Compound	Space group	Case	Functional	Result
PtCo₃GeSi₃	Pm	+2.4% isotropic strain within the (001) plane	DFT (PBEsol)	electronic density of states at the Fermi level N(EF) 0.412 states/eV per atom
Mg₂BiSbN₄	I4̄m2	-	DFT (PBEsol)	electronic density of states at the Fermi level N(EF) 0.180 states/eV per atom
NiAs-type NiTe	P6₃/mmc	-	DFT (PBE)	electronic density of states at the Fermi level N(EF) 0.577 states/eV per atom; average Fermi velocity 5.072 10⁵ m/s
WC-type HfN	-	-	DFT (PBEsol)	electronic density of states at the Fermi level N(EF) 0.861 states/eV per atom; ΔE (vs. P63/mmc phase) 372.5 meV atom⁻¹
Fe3Rh4In	Pmmm	-	DFT (LDA)	electronic density of states at the Fermi level N(EF) 1.090 states/eV per atom; spin polarisation near the Fermi level -77.51 %; largest atomic spin magnetic moment 3.046 Bohr magnetons
Ge3C	R3m	at 4 GPa	DFT (LDA)	electronic density of states at the Fermi level N(EF) 0.154 states/eV per atom; average Fermi velocity 5.814 10⁵ m/s
ordered Si₀.₅Ge₀.₅	P6₃/mmc	-	DFT (PBE)	electronic density of states at the Fermi level N(EF) 0.353 states/eV per atom; average Fermi velocity 11.29 10⁵ m/s
PdAg₂	Immm	at 6 GPa	DFT (PBE)	electronic density of states at the Fermi level N(EF) 0.290 states/eV per atom; average Fermi velocity 10.21 10⁵ m/s